Calculated properties

With r²SCAN+rVV10, we obtain for the etch step (*Ge)2GeBr2 + HF(g) → (*Ge)GeBr2F + *GeH (HF breaking the Ge-Ge back bond; once the site has reacted with 1 Br2) on (2×1)-reconstructed Ge(100) surface with each dimer atom capped by a single Br (computational cell spanning 1.28 nm² in the surface plane) (remark: a ligand bridges two atoms, which the equation doesn't show; includes the strain of a crowded layer; other bonds change too) a zero-point correction to the reaction energy (from the separated reactants to the product) of -0.03 eV.

Calculations on an O atom (bonded to 3 In and 1 Ga at 2.14 to 2.28 Å) in non-crystalline In–Ga–Zn oxide with [In]:[Ga]:[Zn] = 2:1:2 (melt-quench model no. 4, without defects) with HSE06 on r²SCAN geometries (remark: such values missed their lab check; a learned potential made the glass) yield a quadrupole coupling C_Q of ¹⁷O of 3.24 MHz.

Calculations on Nd-substituted wurtzite GaN (8.33% cation-site substitution) (fully relaxed Ga44Nd4N48 supercell, one special quasi-random structure) with DFT (PBEsol) (remark: not checked against measurements) yield an electromechanical coupling kt² of 2.6 %.

Calculations on a Sb dopant on a B site (SbB) in Al7BN8 [Cm] (ordered structure, atoms exchanged with the bulk elements) with rev-vdW-DF2 with HSE06 band edges (remark: not converged with the cell's size; not checked against measurements) yield a formation energy with Fermi level in mid gap of 3.79 eV and a most stable charge with Fermi level in mid gap of 0.00 e.

With PBE0-D3(BJ) on r²SCAN+rVV10 geometries, we obtain for the reaction Si-C + H2O → Si-OH + H-C of one molecule with one Si-C bond in amorphous Si46N32C26H28 (SiCN:H, [H] = 21 at.%) (one bond chosen for a low TS, 1.92 Å long, coordination 2 N + 2 C at the attacked Si and 1 H + 3 Si at the leaving C, angles to the bond at that C 84°, 111°, 113°) (remark: barely checked against measurements; the glass is a bond-switching model; other bonds change too; this glass's gap and easiest reactions may be those of defects; probably about 0.2 eV too low, to judge by coupled cluster on molecules; the highest of 2 saddles; a higher saddle may lie on the way; counted from a lower form of the glass) a transition-state energy (relative to the free gas and the empty glass) of 0.43 eV.

With DD-PBE0 on HSE06 geometries, we obtain for N on O's site next to a vacancy of Zn in wurtzite ZnO [P63mc] (charge +1, spin 1, about C1 symmetry, nucleus: O with 4 Zn at 1.93 to 1.99 Å, 3.38 Å from the atom with the most spin) an isotropic ¹⁷O hyperfine coupling a of -3.26 MHz, an axial ¹⁷O hyperfine coupling b (A∥ = a + 2b) of -1.24 MHz, a quadrupole coupling eQVzz/h of ¹⁷O of -0.68 MHz and a net spin on the atom (in its Voronoi cell) of 0.013 electrons.

With r²SCAN+rVV10, we obtain for the etch step (*O)3Si(CH3) + HF(g) → (*O)3SiF + CH4(g) (HF replacing CH3) on amorphous SiO2 with 4.1 Si-CH3 per nm² (at the Si that starts bonded to O at 1.61, O at 1.64, O at 1.66 and C at 1.84 Å, whose 1.84 Å bond breaks, 1.45 nm² cell) (remark: not checked against measurements; one patch of a glass that a learned potential made; one site of one small amorphous model) an adsorption energy before reaction (negative if bound) of -0.44 eV.

Calculations on the reaction C2H2(g) → C2H2* (addition to dangling bonds; one C atom bonds to each site) at two top atoms that surface each other across a trough (bare Si and bare C) on otherwise H-covered 4H-SiC(11-20) (cell cross-section 1.07 nm² parallel to the surface) with RPBE//r²SCAN+rVV10 (remark: not checked against measurements) yield a reaction energy (from the separated reactants to the product) of -3.88 eV.

With B2GP-PLYP-D3(BJ)//ωB97X-D3(BJ), we obtain for the gas-phase dissociative ionization e⁻ + SeMe(NCO) → Se(NCO) + CH3⁺ + 2 e⁻ (remark: not checked against measurements) a thermochemical threshold energy at 0 K of 12.30 eV.

Calculations on an O atom (bonded to 1 Ga and 2 Zn; 2.96 Å from the defect) at interstitial H (charge +1; as a hydroxyl; nearest metals Zn at 2.4 Å, Zn at 2.5 Å, Zn at 2.7 Å, Ga at 2.9 Å and In at 2.9 Å) in non-crystalline In–Ga–Zn oxide with [In]:[Ga]:[Zn] = 1:3:6 with r2SCAN meta-GGA (remark: not checked against measurements; a learned potential made the glass; without the cell's charged background, about 0.2 eV higher per unit of positive charge; with the core hole its sign may differ) yield an initial-state O 1s binding-energy shift (relative to its element's mean in the defect-free film) of -0.24 eV and an initial-state O 1s binding-energy shift (relative to the same atom without the defect) of 0.12 eV.

Calculations on the TiF4* + AlH2* ⟶ AlH2F* + TiF3* step at the Al-terminated γ-TiAl (110) slab with harmonic transition-state theory on RPBE//rev-vdW-DF2 (remark: a bond is so stretched that an adsorbate may be little more than its pieces; may include the slab's own magnetism) yield a log10 of the backward rate constant in s⁻¹ (300 °C, per site at unit coverages) of 9.9.

With HSE06 hybrid DFT, we obtain for interstitial H near the interface of amorphous Al2O3 on amorphous InGaZn4O7 (4.5 Å into the amorphous Al2O3 from interface 1, bonded to 1 O at charge +1, bonded to 2 Al at charge -1) (remark: one site in one model; this method missed its lab check) an isotropic H-1 hyperfine coupling of the atom with the most spin (charge state 0) of 1399.6 MHz.

Calculations on an In atom (bonded to 5 O; 3.45 Å from the defect) at interstitial H (charge +1; as a hydroxyl; nearest metals Zn at 2.5 Å, Zn at 2.5 Å, Zn at 2.6 Å, Zn at 2.7 Å and Ga at 3.2 Å) in non-crystalline In–Ga–Zn oxide with [In]:[Ga]:[Zn] = 1:1:4 with r2SCAN meta-GGA (remark: such values missed their lab check, which had only other elements; a learned potential made the glass) yield a quadrupole coupling C_Q of ¹¹⁵In of -250 MHz and a field-gradient asymmetry η of 0.81.

Calculations on an O atom (bonded to 3 In at 2.06 to 2.19 Å) in non-crystalline In–Ga–Zn oxide with [In]:[Ga]:[Zn] = 3:1:1 (melt-quench model no. 2, without defects) with r2SCAN meta-GGA (remark: such values missed their lab check; a learned potential made the glass) yield a quadrupole coupling C_Q of ¹⁷O of 5.33 MHz and a field-gradient asymmetry η of 0.80.

With LDA on r²SCAN+rVV10 geometries, we obtain for an unsupported (111) nanosheet of 5 cation layers taken from the cubic P-43m polymorph of ZrO2 (at -3% biaxial strain, bare, held to its symmetry) (remark: not checked against measurements) an energy of the equally strained crystal that it was cut from relative to the bulk monoclinic (P21/c) phase without strain of 84.0 meV per cation.

With PBEsol ΔSCF on r²SCAN geometries, we obtain for S on a lattice site complexed with a F interstitial defect (S_Si–F_i) in elemental silicon (charge +1, atom: S with 3 Si at 2.29 to 2.30 Å and 1 F at 2.46 Å, part of the defect) (remark: such values missed their lab check, which had only other elements; one k-point can split like atoms by about 0.3 eV; less sure, as charge may have moved towards the hole) a core-level S 2p binding-energy shift (relative to S on Si's site at charge 0) of 0.14 eV.

With r²SCAN+rVV10, we obtain for a free-standing HfO2 slab (parent phase: polar orthorhombic Pca21, orientation: (101), cation layers: 8) (polar along c, each face carrying 4 H2O per 36 Å² surface cell) (remark: the same calculation in HSE06 missed its lab check; it may have no barrier to the lower form; some molecules are loosely bound and turn easily; sensitive to the arrangement of H; only metastable; the k-mesh can miss a band edge) an ionisation energy (from the bulk band edge, polarization's positive face) of 5.47 eV and an ionisation energy (from the bulk band edge, polarization's negative face) of 7.72 eV.

Calculations on the reaction Si2H6* + F* → SiH3SiH2* + HF* on Ru/Si-terminated CsCl-type RuSi(110) with harmonic transition-state theory on RPBE//rev-vdW-DF2 (remark: an adsorbate has partly split) yield a log10 of the forward rate constant in s⁻¹ (200 °C, per site at unit coverages) of -1.8, a log10 of the forward rate constant in s⁻¹ (300 °C, per site at unit coverages) of 0.9 and a log10 of the forward rate constant in s⁻¹ (400 °C, per site at unit coverages) of 2.7.

With LDA on rescaled PBEsol geometries, we obtain for the Ni solute atom at the (111) surface of elemental rhodium [Fm-3m] (unreconstructed stepped (332) surface with 12.3 Å wide terraces separated by close-packed, {111}-microfaceted B steps, one Ni every 8.0 Å along the step direction) (remark: not checked against measurements) a binding energy to the step (from its best terrace site to its best step site, positive if it gathers at steps) of 0.18 eV, a change in the step energy per length (on moving the Ni from the terrace to the step) of -22 meV/Å, a log10 of the ratio of its best step site's occupancy to its best terrace site's (dilute Boltzmann estimate at 25 °C) of 3.0, a log10 of the ratio of its best step site's occupancy to its best terrace site's (dilute Boltzmann estimate at 200 °C) of 1.9 and a log10 of the ratio of its best step site's occupancy to its best terrace site's (dilute Boltzmann estimate at 400 °C) of 1.3.

With ωB97M-V without VV10//ωB97X-D3(BJ), we obtain for gaseous AlCl2(OH) (name: dichloro(hydroxo)aluminium) a dipole moment of 1.58 D.

Calculations on the rutile phase of SnO2 (SG P42/mnm, σ_ij = 0) with r²SCAN+rVV10 (remark: not checked against measurements) yield a share of O in the valence band edge of 1, a share of Sn in the conduction band edge of 0.58 and a share of O in the conduction band edge of 0.42.

Calculations on gaseous CrO2(OH)2⁻ (doublet, anion of: dihydroxodioxochromium) with ωB97X-D3(BJ) yield a zero-point energy of 0.907 eV, a lowest harmonic wavenumber of 124 cm-1 and a highest harmonic wavenumber of 3890 cm-1.

With r²SCAN+rVV10, we obtain for wz-AlN:Ca,Si with 8.33% Ca and 8.33% Si as percentages of all cation sites ((0001) film, in-plane biaxial strain +2%, a single quasi-random Al40Ca4Si4N48 configuration) a density of 3.175 g/cm³, an effective polar phonon frequency (perpendicular to c) of 601 cm-1 and an effective polar phonon frequency (along c) of 558 cm-1.

Calculations on a N dopant on an O site (NO) in cubic dysprosium sesquioxide with r2SCAN meta-GGA (remark: the spin is unsure; 4f moments left out) yield a local moment on the N atom (charge 0, in its PAW sphere) of 0.53 μB.

With rev-vdW-DF2, we obtain for the (021) facet of zirconium disilicide [Cmcm] (outer planes as cut: Si/Zr/Zr/Si at depths of 0.0/0.7/0.9/1.6 Å, axes: 3.7 × 14.8 × 3.7 Å) (remark: not checked against measurements) a surface energy (at mid-range chemical potentials) of 2.0 J/m2, a surface energy (Si-poor limit) of 2.0 J/m2 and a surface energy (Si-rich limit) of 2.1 J/m2.

Calculations on the reaction SnH2* → Sn* + H2(g) (elimination from an adsorbed fragment; the group's H leaves with one of its own H atoms) bridging neighbouring atoms of two dimers in one row (Ge and Ge) on otherwise H-covered Si(001)-2×1, with its top layer of Ge (2.36 nm² cell) with rev-vdW-DF2//r²SCAN+rVV10 (remark: not checked against measurements) yield an activation barrier of 1.38 eV and a reverse barrier (from the adsorbed products) of 1.19 eV.

Calculations on the reaction Cu(acac)* + O* → Cu(CH3C(O)CHC(CH2)O)* + OH* on Cu(111) (acac: acetylacetonate) with harmonic transition-state theory on optB88-vdW//rev-vdW-DF2 (remark: the same calculation in rev-vdW-DF2 missed its lab check on barriers) yield a log10 of the forward rate constant in s⁻¹ (200 °C, per site at unit coverages) of 6.1, a log10 of the forward rate constant in s⁻¹ (300 °C, per site at unit coverages) of 7.1, a log10 of the forward rate constant in s⁻¹ (400 °C, per site at unit coverages) of 7.7 and a log10 of the backward rate constant in s⁻¹ (300 °C, per site at unit coverages) of 8.2.

With r2SCAN meta-GGA, we obtain for an interstitial Ru atom in organosilicate glass (SiCOH) with 25% CH2 bridges (mean over the most stable site of each cell) (remark: not checked against measurements; the glass is a bond-switching model) a transition level above valence band (+2/+1) of 0.31 eV, a transition level above valence band (+1/0) of 2.00 eV and a transition level above valence band (0/-1) of 3.91 eV.

Calculations on the dissociation of adsorbed TiBr into adsorbed Ti and adsorbed Br on the Si-terminated (111) surface of C54 TiSi2 with rev-vdW-DF2 yield a Ti-Br distance in the transition state (breaking bond) of 4.14 Å, a magnitude of the transition state's imaginary frequency (rigid slab) of 17 cm-1, a net Bader charge on the adsorbate in the transition state of 0.35 e and a zero-point correction to the forward barrier of -0.01 eV.

With ωB97X-D3(BJ), we obtain for the transition state of the gas-phase reaction WF6 + cyclo[OSiH2OSiH2OSiH2] → W(OSiH2OSiH2OSiH2F)F5 (singlet path; second reactant: a molecular model of a siloxane ring of three Si; surface modeled: silica) a Si-F distance (forming bond) of 1.82 Å and a Si-F Mayer bond order (forming bond) of 0.58.

Calculations on L1₁-ordered PtCu (r2SCAN lattice parameters and atomic positions) with PBEsol + Boltzmann transport with a constant mean free path (remark: the same calculation in r2SCAN missed its lab check; the mean Hall coefficient's sign depends on the scattering that is assumed; so anisotropic that a polycrystal's value can lie far from the mean) yield an ordinary weak-field Hall coefficient at 295 K (negative if electron-like) (field along a) of -0.451 ×10⁻¹⁰ m³/C, an ordinary weak-field Hall coefficient at 295 K (negative if electron-like) (field along c) of 0.611 ×10⁻¹⁰ m³/C and an ordinary weak-field Hall coefficient at 295 K (negative if electron-like) (averaged over directions) of -0.097 ×10⁻¹⁰ m³/C.

Calculations on the fourth transition state in the aqueous cleavage of the Si-O bond of Si(OH)3-OSi(OH)3 (a cluster model of SiO2) by acid hydrolysis with H3O⁺ (4 further explicit waters, etchant at 1 mol/L, associative path; at this point: Si-O breaks) with B3LYP-D4/C-PCM yield a Si-O distance (bond to the leaving group) of 2.185 Å and a magnitude of the imaginary frequency of 91 cm-1.